Calculated properties

Formula & Symmetry & Method & Result \\
\hline
AgIrVO$_6$ & P$\bar{3}$1c & DFT (r2SCAN) & formation enthalpy -1.25 eV/atom \\
RbNaInCl3 & P21/m & r²SCAN+rVV10 & energy separation between the two highest valence bands 0.17 eV \\
Li$_5$Ni$_4$FeO$_{10}$ & C2/m & r²SCAN+U & electron effective mass m$_e$* along the b direction 1.3 m_e; m$_e$*[100] 1.4 m_e; out-of-plane (⊥ ab) electron effective mass m* 32 m_e \\
BaLaCuSe$_3$ & Pnma & r²SCAN+rVV10 & n(Ba 5p) per atom summed over filled states 6.0; barycentre of the filled part of the Ba 5p band referenced to the valence band edge E$_v$ -12.84 eV; n(La 5d) per atom summed over filled states 1.9; n(La 4f) per atom summed over filled states 0.2; barycentre of the filled part of the La 4f band referenced to the valence band edge E$_v$ -1.33 eV; n(Cu 3d) per atom summed over filled states 9.8 \\
CaV$_2$O$_4$ & P2$_1$/m & r²SCAN+U & hole mass 15° off the c-axis 2.0 m_e; m* of holes at 15° from the normal to (100) 5.7 m_e \\
Ti$_3$NiRhIrGa$_3$ & P$\bar{6}$ & DFT (r2SCAN) & magnitude of C$_Q$(Ga) 23.3 MHz; max. NQR freq. (Ga) 11.9 MHz \\
Au5In2Al & Cm & DFT (r2SCAN) & average Bader charge of Au -0.70 e; average Bader charge of In 0.77 e; average Bader charge of Al 1.95 e \\
BaAgScTe$_2$Se & Cmcm & hybrid DFT (HSE06) & computed bandgap 1.24 eV \\
SnV$_2$O$_6$ & C2/m & DFT (r2SCAN) & average Bader charge of Sn 2.55 e; average Bader charge of V 2.20 e; average Bader charge of O -1.16 e \\
BaPtAg2In4 & R-3m & DFT (r2SCAN) & computed band gap with SOC 0.00 eV \\
brownmillerite-type Ca$_2$Al$_2$O$_5$ & - & r²SCAN + spin-orbit coupling & SOC-induced valence-band spin splitting 0.00 meV; conduction band spin-splitting energy 0.00 meV \\
TiAu$_2$Zn & Fm$\bar{3}$m & DFT (r2SCAN) & computed band gap with SOC 0.00 eV \\
PuGa$_2$ & P6/mmm & DFT (r2SCAN) & local magnetic moment on Pu 5.16 μ_B \\
In3Se4 & R-3m & r²SCAN+rVV10 & plasma energy ħω_p 3.38 eV; root-mean-square Fermi velocity 8.81 ×10⁵ m/s; ρ·λ 38.4 ×10⁻¹⁶ Ω m²; smallest intraband plasma frequency 1.21 eV; maximum plasma frequency 4.05 eV; ρλ product along the best axis 26.8 ×10⁻¹⁶ Ω m² \\
BaTa$_2$Se$_6$ & P$\bar{3}$1m & r²SCAN+rVV10 & stiffness matrix element C$_{11}$ 82.4 GPa; stiffness matrix element C$_{12}$ 49.4 GPa; stiffness matrix element C$_{13}$ 25.3 GPa; stiffness matrix element C$_{33}$ 35.0 GPa; stiffness matrix element C$_{44}$ 10.2 GPa; stiffness matrix element C$_{15}$ 11.8 GPa \\
CoPt$_2$Te$_6$ & C2/m & r²SCAN+rVV10 & unscreened Drude plasma energy 2.45 eV; smallest principal value of unscreened ħω_p 2.10 eV; lowest bulk plasmon energy 18.38 eV; percentage of solar radiation absorbed by an opaque slab 53 %; daylight transmittance of a 10 nm film 25 %; spectral width of the indefinite-permittivity range 0.00 eV \\